## Ta2MoAl7Co in Cm
DFT-HSE06 results
enthalpy of formation: -0.2 eV atom⁻¹

## Al2PAs in Pmn2_1, orthorhombic, -1.2% uniaxial strain along [010]
DFT-PBEsol results
static dielectric constant: 11

## HfTiSe4 in Cm, monoclinic
HSEsol results
remark: doubtful: the cells may differ in a second way, such as a distortion that only some of them made, so their differences needn't come from the stated change
computed band gap: 0.5 eV

## Hf5AlRh4 in P4/mmm, at 4.5 GPa
DFT-r2SCAN results
cell length a: 3.322 angstrom
c-axis lattice parameter: 15.35 angstrom
density ρ: 13.04 g cm⁻³
mean nearest-neighbor separation: 2.792 angstrom
smallest first-neighbour distance of aluminum: 2.848 angstrom
distance from Al to its farthest first-shell neighbor: 3.322 angstrom